Within DFT (PBE), Al4SbAs3 (P-43m) (-1.5% uniaxial strain along [001]) is found to have a calculated smallest direct gap of 0.689 eV.

Al4P2BiSb (Pmm2) was studied in MACE-MPA-0 (machine-learned potential), where its volume equals 25 Å³/atom.

Within r²SCAN+rVV10, CdI2-type magnesium iodide (P3̄m1) (-0.8% isotropic strain within the (0001) plane) is found to have an energy relative to the unstrained cell of 0.907 meV/atom and a mean in-plane stress, positive in tension of -0.516 GPa.

Within PET-OMat-S+D3(BJ) (machine-learned potential), Mg₈S₄Se₃Te (P3m1) (+2.25% isotropic strain within the (0001) plane) is found to have a volume of 25 Å³/atom.

Within DFT (PBE), IrNiCu (P3m1) is found to have a density of states within about 0.2 eV of the Fermi level of 1.185 states/eV per atom, a mean Fermi velocity of 2.787 10⁵ m/s, a spin polarisation near the Fermi level of -15.98 % and a largest spin moment on one atom of 0.492 μB.

Within LDA (VWN), CaC2-type barium peroxide is found to have a mean electron effective mass of 0.56 m_e.

Within SevenNet-0+D3(BJ) (machine-learned potential), MgZnSn₂O₆ (R3) (remark: without LO-TO splitting) is found to have a highest zone-center phonon frequency of 602 cm-1.

A two-dimensional (2D) nanosheet of germanium monosulfide (ε_biax = +0.5% in plane) was studied in DFT (PBEsol), where its ionization energy equals 4.7 eV.

Within GFN1-xTB (tight binding), SnSi₉ (I4̄m2) (-1% uniaxial deformation along [001]) is found to have a lowest optical phonon at the zone centre (negative if imaginary) of 52.67 cm⁻¹.

NiCu₃ (R3̄m) was studied in DFT (PBEsol), where its volume equals 11 Å³/atom.

Fe₃PtNi₈ (Pmmm) was studied in DFT (PBEsol), where its lattice constant a equals 3.543 Å, its lattice constant b equals 3.545 Å, its lattice constant c equals 10.56 Å, its density equals 10.42 g/cm³, its mean distance to the nearest neighbour equals 2.468 Å and its shortest distance from Pt to its first shell of neighbours equals 2.506 Å.

Within DFT (r2SCAN), Ru2CoNiAl4 (Cmmm) (-1% biaxial strain in the (001) plane) is found to have a density of states within about 0.2 eV of the Fermi level of 0.428 states/eV per atom, an energy relative to the unstrained cell of 3.035 meV/atom and a mean in-plane stress, positive in tension of -3.754 GPa.

Within GFN1-xTB (tight binding), CuAu-ordered Ga₂PAs (-1.6% isotropic strain within the (001) plane) is found to have an energy relative to the unstrained cell of 3.844 meV/atom and a mean in-plane stress, positive in tension of -1.679 GPa.

NaYGe₂O₆ (P4/mmm) (under 8 GPa) was studied in GW (G0W0 from PBE), where its calculated band gap equals 3.6 eV.

Within DFT (r2SCAN), AlW₂ (Fmmm) is found to have a density of states within about 0.2 eV of the Fermi level of 0.489 states/eV per atom and a mean Fermi velocity of 5.995 10⁵ m/s.

Within GFN1-xTB (tight binding), a two-dimensional (2D) nanosheet of W₂S₃Se (ε_biax = -2% in plane) is found to have a hole mass (harmonic mean over directions) of 0.749 m_e, an energy relative to the unstrained cell of 10.53 meV/atom and a mean in-plane stress, positive in tension of -2.925 N/m.

Within PET-MAD-S 1.6 (machine-learned potential), Li₂AgAl (F4̄3m) is found to have a longitudinal speed of sound in a polycrystal of 4.577 km/s, a transverse speed of sound in a polycrystal of 2.609 km/s and an elastic Debye temperature of 346.7 K.

zirconium germanate (Pmn2₁) was studied in DFT (PBE), where its hole mass (harmonic mean over directions) equals 1.856 m_e, its shear modulus (Hill average) equals 100.4 GPa, its Young's modulus (Hill average) equals 257.6 GPa, its Poisson's ratio (Hill average) equals 0.283 and its longitudinal speed of sound in a polycrystal equals 7.751 km/s.

Within PET-OMat-S+D3(BJ) (machine-learned potential), a two-dimensional (2D) nanosheet of ScSbSe₂Te (ε_biax = +1% in plane) is found to have a lowest optical phonon at the zone centre (negative if imaginary) of 50.81 cm⁻¹.

Within DFT (r2SCAN), CdGa2SnO6 (P-6m2) is found to have a density of states within about 0.2 eV of the Fermi level of 0.096 states/eV per atom.

β-cristobalite silicon dioxide (I4̄2d) ((001) in-plane biaxial strain of +1%, no out-of-plane cell relaxation) was studied in DFT (PBE), where its energy relative to the unstrained cell equals 0.124 meV/atom and its mean in-plane stress, positive in tension equals 0.489 GPa.

Within DFT (PBE), MoZrS₄ (P6̄m2) (in the MoReS₄ lattice) (remark: doubtful) is found to have a density of states within about 0.2 eV of the Fermi level of 0.198 states/eV per atom.

Within DFT (r2SCAN), Ba₃V₂Si₄O₁₄ (C2) is found to have a largest spin moment on one atom of 1.950 μB.

HfZrS4 (P-4m2) was studied in DFT (r2SCAN), where its lowest optical phonon at the zone centre (negative if imaginary) equals -77.74 cm⁻¹.

Within MACE-MPA-0 (machine-learned potential), PtCu₅ (C2/m) (remark: without LO-TO splitting) is found to have a highest zone-center phonon frequency of 227 cm-1.

Within DFT (PBE), ScInN2 (P-3m1) (-2.4% uniaxial strain along [0001]) is found to have a lowest optical phonon at the zone centre (negative if imaginary) of 78.24 cm⁻¹.

SnZn4O5 (Imm2) was studied in DFT (PBEsol), where its density equals 5.891 g/cm³, its mean distance to the nearest neighbour equals 2.008 Å, its lattice constant a equals 3.264 Å, its lattice constant b equals 16.98 Å, its lattice constant c equals 4.683 Å and its mean distance from the Sn site to its 4 nearest neighbours equals 2.284 Å.

Na₂TaNbO₆ (R3) was studied in DFT (PBE), where its volume equals 12 Å³/atom.

A two-dimensional (2D) nanosheet of stannous oxide was studied in DFT (PBE), where its formation energy equals -1.2 eV/atom.

SnSi₅Ge₆ (P3m1) (+3% isotropic strain within the (0001) plane) was studied in DFT (PBEsol), where its calculated band gap equals 0.0 eV.

Ni2GeSi (P21) was studied in DFT (PBE), where its density of states within about 0.2 eV of the Fermi level equals 0.406 states/eV per atom.

SnTiC₂ (R3̄m) was studied in SevenNet-l3i5 (machine-learned potential), where its elastic constant C44 equals 102.8 GPa, its Poisson's ratio (Hill average) equals 0.271, its longitudinal speed of sound in a polycrystal equals 7.590 km/s, its transverse speed of sound in a polycrystal equals 4.252 km/s and its elastic Debye temperature equals 620.0 K.